Simulation summary

La3HfSc2Ga6 [Cmmm] / DFT (r2SCAN) (remark: doubtful: the cell and its end members may not have kept one structure) / enthalpy of mixing ΔH_mix from the P4/mmm end members LaScGa₂ and LaHfGa₂ -1.360 meV/atom
La3Hf2ScGa6 [Cmmm] / DFT (r2SCAN) (remark: doubtful: the cell and its end members may not have kept one structure) / enthalpy of mixing ΔH_mix from the P4/mmm end members LaScGa₂ and LaHfGa₂ 0.686 meV/atom